Simulation summary

## CsTlGeCl5Br (Imm2)
DFT (LDA) results
lowest optical phonon at the zone centre (negative if imaginary): 21.81 cm⁻¹